Simulation summary

Q: What does DFT (LDA) give for rutile TiO2 ((100) film at +3% biaxial strain, space group Pnn2, the ideal rutile cell's axes, single domain at 0 K and fixed strain) (remark: the same calculation in r2SCAN+rVV10 missed its lab check; the cell is polar, so this may be a frozen ferroelectric's response; undoped rutile TiO2 comes out much too soft)?
A: The secant permittivity along the film normal between ±1 MV/cm is 141, the electric-field-induced polarisation normal to the film plane at 1 MV/cm is 12.37 μC cm⁻² and the ESD (1 MV/cm, field normal to film) is 6.50 J/cm³.